compound, space group, system, method, remark, "base-10 logarithm of the net-transport diffusion coefficient of cobalt, as distinct from its tracer value, in cm²/s at 100 °C", "base-10 logarithm of the net-transport diffusion coefficient of cobalt, as distinct from its tracer value, in cm²/s at 300 °C", "base-10 logarithm of the net-transport diffusion coefficient of cobalt, as distinct from its tracer value, in cm²/s at 400 °C"
cobalt disilicide (CoSi2), Fm-3m, 0.2 atomic percent excess cobalt, PBEsol + transition-state theory with r²SCAN vibrations, the same calculation in r2SCAN missed its lab check on diffusion in compounds; the vibrations may not be converged with the k-points; a lower path may exist, -38.2, -26.2, -22.8